Compound	Space group	Functional	Result
KAgCdTe₂	#119	DFT (PBEsol)	magnetic moment 0.00 Bohr magnetons per atom
YbNiH₅	#71	r2SCAN meta-GGA	computed band gap 0.00 eV